DFT results

K₄Po₃ (#166) by r2SCAN, of the electrons alone, at long wavelengths -> birefringence Δn 0.787, index of refraction 2.180
TaO₂I (#63) by r2SCAN, of the electrons alone, at long wavelengths -> birefringence Δn 0.203, index of refraction 2.483
hexagonal elpasolite Cs₂NaAlF₆ by r2SCAN, of the electrons alone, at long wavelengths -> birefringence Δn 0.008, index of refraction 1.480
TiB₂O₅ (#38) by r2SCAN, of the electrons alone, at long wavelengths -> birefringence Δn 0.130, index of refraction 1.809
Rb2PdTe2 (Immm) by r2SCAN, of the electrons alone, at long wavelengths -> birefringence Δn 1.254, index of refraction 2.578
KF₅ (#44) by r2SCAN, of the electrons alone -> birefringence Δn 0.674, index of refraction 1.581
Cs₂ZrSnTe₄ (#15) by r2SCAN, of the electrons alone, at long wavelengths -> birefringence Δn 0.735, index of refraction 2.601
rubidium iodate (#160) by r2SCAN, of the electrons alone, at long wavelengths -> birefringence Δn 0.142, index of refraction 1.869
Cs₃InGe₃Cl₁₂ (#160) by r2SCAN, of the electrons alone, at long wavelengths -> birefringence Δn 0.024, index of refraction 1.904
lead bromide (#189) by r2SCAN, of the electrons alone -> birefringence Δn 0.051, index of refraction 2.495; vs lab value: PbBr2 (Pnma): refractive index 2.53 (white light)
KB₂PO₆ (#33) by r2SCAN, of the electrons alone, at long wavelengths -> birefringence Δn 0.053, index of refraction 1.504
TlTaBr₆Cl₂ (#2) by r2SCAN, of the electrons alone, at long wavelengths -> birefringence Δn 0.525, index of refraction 2.214
Na₃Cu₃P₂ (#166) by r2SCAN, of the electrons alone, at long wavelengths -> birefringence Δn 1.227, index of refraction 3.507
Ra₂SrF₆ (#71) by HSE06, of the electrons alone, at long wavelengths -> birefringence Δn 0.002, index of refraction 1.482
Cs₂PbCl₂F₂ (#139) by r2SCAN, of the electrons alone, at long wavelengths -> birefringence Δn 0.083, index of refraction 1.692
WO2Cl2 (Fmm2) by r2SCAN, of the electrons alone -> birefringence Δn 0.069, index of refraction 1.996